We ran LAK on r2SCAN geometries on an In atom (bonded to 5 O at 2.06 to 2.33 Å) in low-density amorphous InGaZnO4 (4.75 g/cm³) (quenched structure 5, no defects) (remark: such values missed their lab check, which had only other elements; a learned potential made the glass; the sign means little, as η is near 1) and found that its indium-115 quadrupolar coupling C_Q is -156 MHz.